Simulation summary

| formula | space group | method | result |
|---|---|---|---|
| CuAu-ordered Ga0.5Al0.5As | P-4m2 | PET-OMat-S (machine-learned potential) | volume per atom 23.7 Å^3/atom |
| orthorhombic ordered TiSi0.5Ge0.5 | Pmmm | PBEsol | density of states N(E) averaged over approximately EF ± 0.2 eV 0.604 states/eV per atom; average Fermi velocity 3.706 10⁵ m/s |